Simulation summary

- Pb2O3 (Pnma, orthorhombic): r²SCAN electron effective mass 2.00 m_0
- LiFeCr4O8 (F-43m, cubic): r2SCAN+U electron effective mass 12.00 m_0